Calculated properties

When Si3H8 adsorbed on Si-terminated C49-TiSi2(021) (axes a < c < b) is calculated with rev-vdW-DF2 (remark: this method missed its lab check; an adsorbate has partly split), the binding energy to the surface (negative if bound) is -1.02 eV and the E<sub>f</sub> (vs. SiH<sub>4</sub>(g), H<sub>2</sub>(g)) is -0.86 eV.
When an O atom (bonded to 1 In and 2 Zn; to 1 In and 3 Zn without the defect; 3.55 Å from the defect) at an O vacancy holding two H (charge +2; as one H on metal and a hydroxyl; the missing O was bonded to 2 In, 1 Ga and 1 Zn; nearest metals Ga at 1.7 Å, Zn at 2.2 Å, In at 2.3 Å, In at 2.3 Å and In at 3.7 Å) in InGaZnO<sub>4</sub> (amorphous, quench rate = 270 K/ps) is calculated with r²SCAN (remark: not checked against measurements; a learned potential made the glass; without the cell's charged background, about 0.2 eV higher per unit of positive charge; with the core hole its sign may differ), the O 1s BE shift (initial state only) vs. mean O BE of the defect-free film is -0.19 eV and the O 1s BE shift (initial state only, same atom, defective minus pristine) is -0.23 eV.
When CHCHCHCHCHC* → CHCHCCHCHC* + H* on Ni(111) is calculated with RPBE//rev-vdW-DF2 (remark: not checked against measurements), the energy change of the surface reaction, each species adsorbed on its own is 0.13 eV.
When Hf<sub>i</sub> in baddeleyite-type HfO<sub>2</sub> (charge -1, spin 1/2, about C1 symmetry, nucleus: O with 5 Hf at 2.12 to 2.30 Å, 2.19 Å from the atom with the most spin) is calculated with DD-PBE0 on HSE06 geometries, the isotropic hyperfine interaction with the oxygen-17 nucleus is -13.8 MHz, the ¹⁷O axial hyperfine parameter b with A∥ = a + 2b is -1.08 MHz, the oxygen-17 quadrupole coupling constant (QCC) is 1.63 MHz and the spin density integrated over the atom's Voronoi cell is 0.006 electrons.
When the reaction Al(dmap)I* → AlI* + dmap* on Al/Ni-terminated NiAl(110) (dmap: 1-dimethylamino-2-propoxide) is calculated with harmonic transition-state theory on RPBE//rev-vdW-DF2, the 200 °C forward rate constant, log10(k/s⁻¹) is -4.5, the 300 °C forward rate constant, log10(k/s⁻¹) is -1.4, the 400 °C forward rate constant, log10(k/s⁻¹) is 0.8 and the common logarithm of the rate constant of the back reaction in s⁻¹ per site, at 300 °C and unit coverages is 7.3.
When aqueous [Ti(NH2O)(OH)(H2O)4]²⁺ (distorted pentagonal bipyramidal, singlet, ligand bound by 1 O on N and 1 amine N; ligand, in any protonation state: hydroxylamine) is calculated with B3LYP-D4/C-PCM with no outer waters, the bond length from Ti to the ligand's O on N is 1.884 Å, the bond distance between the titanium centre and the ligand's amine N atom is 2.054 Å, the Ti–OH bond length is 1.787 Å, the length of the shortest Ti–OH₂ bond is 2.099 Å and the maximum Ti–O distance to coordinated water is 2.158 Å.
We ran PBEsol on perovskite SrTiO<sub>3</sub>:Hf (1 Hf_Ti per 4 f.u.) (P4 phase in a (001) film epitaxially constrained to the LaNiO<sub>3</sub> lattice, referred to pseudocubic axes a ≤ b) (remark: not checked against measurements; for one orientation of the dopants) and found that its cell parameter a is 3.796 Å, its b-axis lattice constant is 3.796 Å, its cell parameter along the c axis is 4.097 Å, its V<sub>cell</sub>/Z is 59.02 Å3 and its mean bridging-anion bond angle between neighbouring octahedra is 164.8 deg.
We ran RPBE//rev-vdW-DF2 on CH<sub>3</sub>CCH* → CH<sub>3</sub>CC* + H* on Ru(10-15) (remark: not checked against measurements) and found that its energy change of the surface reaction, each species adsorbed on its own is -0.57 eV.
We ran r²SCAN+rVV10 on a free-standing (-101) film of 8 cation layers cut from monoclinic (P21/c) Hf0.5Zr0.5O2 (Hf and Zr in alternate planes, 2×1 cell, bare) (remark: not checked against measurements) and found that its cation layer 1 effective coordination number (layers numbered from the surface, mean of top and bottom) is 4.8, its cation layer 2 effective coordination number (layers numbered from the surface, mean of top and bottom) is 6.8, its cation layer 3 effective coordination number (layers numbered from the surface, mean of top and bottom) is 6.9 and its cation layer 4 effective coordination number (layers numbered from the surface, mean of top and bottom) is 6.8.
When a Zn atom (bonded to 4 O; 3.11 Å from the defect) at an O vacancy holding two H (charge 0; as two H on metals; the missing O was bonded to 3 Ga; nearest metals Ga at 1.9 Å, Ga at 2.0 Å, Ga at 2.4 Å, Ga at 3.3 Å and Ga at 3.4 Å) in amorphous Ga-Zn mixed oxide with a molar Ga-to-Zn ratio of 2:1 is calculated with r²SCAN (remark: such values missed their lab check; a learned potential made the glass), the electric quadrupole interaction constant C_Q(⁶⁷Zn) is 16.8 MHz and the asymmetry η<sub>Q</sub> of the quadrupole coupling tensor is 0.60.
When the reaction Mo(OH)* → Mo* + OH* on Mo/Si-terminated tetragonal MoSi2(110) is calculated with rev-vdW-DF2 (remark: this method missed its lab check), the intrinsic activation energy of the surface step, from the adsorbed reactant is 0.87 eV.
We ran a mean-field microkinetic model on optB88-vdW//rev-vdW-DF2 (worse than guessing on published processes) on thermal ALD of Ir on Ir(111) from Ir(Me-amd)(CO)2, then AlH3(N(CH3)3) (doses: 10 Pa for 2 s then 100 Pa for 10 s, with 5 s purges, Me-amd: N,N'-dimethylacetamidinate) (remark: this model missed its lab check; the model has no sink for the precursor's carbon, so any that stays limits growth; the cycles deposit an excess of the co-reactant's metal, off the film's composition, with solid AlN favoured; the co-reactant alone keeps depositing its own metal) and found that its net areal density of Ir atoms added per cycle at 200 °C is 3.0 atoms/nm².
We ran r²SCAN+rVV10//rev-vdW-DF2 on the reaction SiI3CH3* → SiI2CH3* + I* on Si-terminated NbSi2(10-12) (remark: not checked against measurements; an adsorbed state has a lower form, perhaps behind a barrier) and found that its energy change of the surface reaction, each species adsorbed on its own is -1.47 eV.
When the 15 O atoms (those within 4 Å of the defect) at an O vacancy holding two H (charge 0; as two H on metals; the missing O was bonded to 3 In and 1 Ga; nearest metals Ga at 1.9 Å, In at 2.3 Å, In at 2.6 Å, In at 2.6 Å and Ga at 3.3 Å) in amorphous In-Ga-Zn oxide (In:Ga:Zn = 2:1:2) is calculated with r²SCAN (remark: not checked against measurements; a learned potential made the glass), the mean initial-state ΔE<sub>B</sub>(O 1s) relative to the same atoms with no defect is 0.10 eV.
When Ti on Si's site in beta-Si3N4 in P63/m (net spin 0 μB at charge 0 and 1 μB at charge -1) is calculated with HSE06, the mass-weighted displacement ΔQ between charge states 0 and -1 is 1.05 amu^½ Å and the peak atomic displacement for the 0/-1 charge-state pair is 0.09 Å.
We ran PBE0-D3(BJ)//ωB97X-D3(BJ) on gaseous Si(NMe2)4 (name: tetrakis(dimethylamino)silane) (remark: not checked against measurements) and found that its vertical ionization energy is 7.23 eV and its adiabatic ionization potential is 6.97 eV.
When RuAl(110) slab, initially bare, with F surface coverage of 23.9 atoms per square nanometre (periodic surface cell, 1.00 nm² in area) is calculated with r²SCAN+rVV10 (remark: a rebuilt layer, which a real surface needn't reach; from a provisional projection; r2SCAN+rVV10's magnetism here may be an artefact), the mean ICOHP of the intact Ru–Al back bonds before modification, for surface Ru bonded to 1 F of the added atoms is -1.68 eV and the ⟨ICOHP⟩ of intact Ru–Al backbonds, after modification, surface Ru with 1 added F is -1.67 eV.
We ran scalar-relativistic LDA on a free pair of neutral molybdenum and tantalum atoms (ΔE = E<sub>pair</sub> − ΣE_atom, lowest electronic state identified) (remark: not checked against measurements) and found that its two-body interaction energy at 0.35 Å separation is 10238.5 eV, its two-body interaction energy at 0.4 Å separation is 7009.1 eV, its two-body interaction energy at 0.45 Å separation is 4904.3 eV, its two-body interaction energy at 0.5 Å separation is 3446.1 eV, its two-body interaction energy at 0.6 Å separation is 1808.8 eV and its two-body interaction energy at 0.7 Å separation is 1024.0 eV.
We ran r²SCAN with semicore states on an O atom (bonded to 1 In, 1 Ga and 2 Zn at 1.93 to 2.10 Å) in In-Ga-Zn oxide (amorphous, 1:3:6 metal atomic ratio) (melt-quench model no. 2, without defects) (remark: such values missed their lab check; a learned potential made the glass) and found that its NQCC C_Q for ¹⁷O is -2.51 MHz.
We ran LAK on r²SCAN geometries on an O atom (bonded to 4 In; 3.59 Å from the defect) at an O vacancy (charge +2; the missing O was bonded to 2 In and 2 Zn; nearest metals In at 2.2 Å, In at 2.3 Å, Zn at 2.4 Å, Zn at 2.8 Å and Zn at 3.0 Å) in In-Ga-Zn oxide (amorphous, 3:1:1 metal atomic ratio) (remark: such values missed their lab check; a learned potential made the glass) and found that its NQCC C_Q for ¹⁷O is 1.36 MHz.
We ran PBEsol + Boltzmann transport with a constant mean free path on the Hf-Pd compound Hf<sub>2</sub>Pd in I4/mmm, No. 139 (at the r2SCAN equilibrium geometry) (remark: not checked against measurements) and found that its relative resistivity change in a transverse magnetic field (orbital effect, averaged over three axes, B times mean free path of 100 T nm) is 0.60 %, its relative resistivity change in a transverse magnetic field (orbital effect, averaged over three axes, B times mean free path of 1000 T nm) is 22 %, its orbital Δρ<sub>∥</sub>/ρ<sub>0</sub> averaged over three axes at Bℓ = 100 T·nm is 0.33 % and its orbital Δρ<sub>∥</sub>/ρ<sub>0</sub> averaged over three axes at Bℓ = 1000 T·nm is 13 %.
When F occupying the oxygen site in amorphous 3:1:2 In-Ga-Zn oxide (Fermi level at E<sub>c</sub>, μ referenced to ½E[F<sub>2</sub>] and ½E[O<sub>2</sub>]) is calculated with HSE06 (remark: a learned potential made the glass; not checked against measurements; some sites trap no further electrons; some of its traps are shallow in r2SCAN, and may ionise in a larger cell), the standard deviation of the formation energy over sites, charge state -1 is 0.64 eV.
We ran r²SCAN on HSE06 geometries on Ti<sub>Sn</sub> in rutile SnO<sub>2</sub> in P4<sub>2</sub>/mnm, No. 136 (charge +1, spin 1/2, about C2v symmetry, nucleus: Sn with 6 O at 2.06 to 2.09 Å, 3.73 Å from the atom with the most spin, mean of 2 alike) and found that its spin density integrated over the atom's Voronoi cell is -0.001 electrons.
We ran rev-vdW-DF2 on CHCHC* → CCHC* + H* on Rh(111) precovered with 7.9 O/nm² (slab area 1.01 × 10⁻¹⁴ cm² per cell) (remark: this method missed its lab check on clean surfaces' barriers; the layer rearranges into a higher form than its reference, and a lower one may exist; the search may have missed a lower arrangement of the layer) and found that its intrinsic activation energy of the surface step, from the adsorbed reactant is 1.02 eV, its E<sub>a</sub>,rev (from separately adsorbed products) is 0.39 eV and its change in transition-state energy from the clean surface, with both energies relative to the gas is 1.94 eV.
When an O atom (neighbours Zn at 1.88 Å (which has 3 O), Zn at 2.06 Å (4 O), Zn at 2.06 Å (4 O), In at 2.19 Å (6 O)) in amorphous In-Zn mixed oxide with a molar In-to-Zn ratio of 1:3 (quenched structure 4, no defects, broadening of 1 eV, energy axis shifted so the ZnO peak matches experiment) is calculated with r²SCAN with a full core hole (remark: such values missed their lab check; a learned potential made the glass), the leading-edge position of the O K-edge XAS at σ<sub>abs</sub> = 0.25 Mb is 531.96 eV, the E<sub>centroid</sub> (O K-edge XAS, 528–548 eV) is 538.40 eV, the energy of the 1st of 3 peaks in the oxygen K-edge X-ray absorption spectrum is 533.5 eV, the O K-edge photoabsorption peak location (no. 2 of 3) is 536.4 eV and the hν at O K-edge XAS peak 3 of 3 is 546.0 eV.
We ran r²SCAN+rVV10 on MoCl5 adsorbed on a full inhibitor layer of butanoic acid (bound by nPrCOOH + OH* → C4H7O2* + H2O; 4.5 per nm²), less one molecule per cell, on amorphous Al<sub>2</sub>O<sub>3</sub> surface with an OH density of 7.2 nm⁻² (1.11 nm² of surface per supercell) (remark: one patch of a glass that a learned potential made; the reference layer relaxed to a lower form; the slab has a lower form) and found that its closest Cl···Al contact, Cl of the molecule to Al of the surface is 2.58 Å, its shortest Mo–O distance between the molecule and an inhibitor (Mo in the molecule, O in the inhibitor) is 2.16 Å, its vertical position of the precursor's Mo atom relative to the topmost non-hydrogen atom of the unperturbed layer, positive above is -0.9 Å and its q<sub>Bader</sub> of the adsorbed molecule is -0.12 e.
We ran LDA on rutile-structured TiO<sub>2</sub> with 2 aluminum substituted for titanium and 1 missing oxygen atom per 16 formula units (lowest arrangement found, (101) film strained 50% of the way to the lattice of SnO2, space group P1, the ideal rutile cell's axes, single domain at 0 K and fixed strain) (remark: the same calculation in r2SCAN+rVV10 missed its lab check; the rutile cell can't hold a distortion that may lower it; for one orientation of the dopants; the cell is polar, so this may be a frozen ferroelectric's response; undoped rutile TiO2 comes out much too soft) and found that its lowest principal static dielectric constant is 75.6, its second-largest principal static dielectric constant is 81.4 and its maximum principal static relative permittivity is 162.
We ran RPBE on rescaled r²SCAN geometries on an unsupported (111) film with a thickness of 0.73 nm, made of Mo in Im-3m, No. 229 (thickness: 8 atomic layers, adsorbate: F (ordered, top side only), coverage: 5.8 atoms/nm²) and found that its DOS(E<sub>F</sub>) normalised by the number of atoms in the conductor is 0.950 states/(eV atom).
When the surface reaction PO_ads → O_ads + P_ads on the Si termination of PtSi(011) (cell parameters b < a < c) is calculated with optB88-vdW//rev-vdW-DF2 (remark: the same calculation in rev-vdW-DF2 missed its lab check), the intrinsic activation energy of the surface step, from the adsorbed reactant is 0.99 eV.
We ran rev-vdW-DF2 on r²SCAN+rVV10 geometries on one Ni atom on free-standing monolayer 1H-MoS2 with two S vacancies, one in each face and as close as they can be, at 6% biaxial tension (remark: the same calculation in r2SCAN+rVV10 missed its lab check) and found that its E<sub>ads</sub> at the most favorable site, referenced to the isolated atom, positive for binding is 5.02 eV and its energy at the most stable site relative to an adatom on the pristine sheet is -1.33 eV.
We ran LC-ωPBE-D3(BJ)/SMD//B3LYP-D4 with no outer waters on the aqueous conversion of [Hf(CH4N2O)(OH)4(H2O)] (octahedral, singlet, ligand bound by 1 carbonyl O) to [Hf(CH4N2O)(OH)4(H2O)2] (pentagonal bipyramidal, singlet, ligand bound by 1 carbonyl O) (balanced by liquid water; ligand, in any protonation state: urea) (remark: not checked against measurements) and found that its standard free energy change ΔG° at 25 °C is 43.4 kJ mol⁻¹.
We ran PBEsol + Boltzmann transport with a constant relaxation time on ScRh3Si7 in R-3c (r2SCAN structure) (remark: the same calculation in r2SCAN missed its lab check on Hall coefficients for a constant mean free path; the mean Hall coefficient's sign depends on the scattering that is assumed; so anisotropic that a polycrystal's value can lie far from the mean) and found that its 295 K ordinary Hall coeff. (low field, B along a, − for electrons, + for holes) is 14.7 ×10⁻¹⁰ m³/C, its low-field ordinary R<sub>H</sub> (295 K, H ∥ c) is 2.70 ×10⁻¹⁰ m³/C and its direction-averaged ordinary low-field Hall coefficient R<sub>H</sub> at 295 K (negative for electrons) is 10.7 ×10⁻¹⁰ m³/C.